Calculated properties

orthorhombic Rb2AgCuBr5 in Cmc21; r2SCAN+U+rVV10; computed VBM–CBM gap: 0.00 eV
monoclinic Ba2Y(BO3)2Cl in P21/m; HSE06; computed VBM–CBM gap: 5.81 eV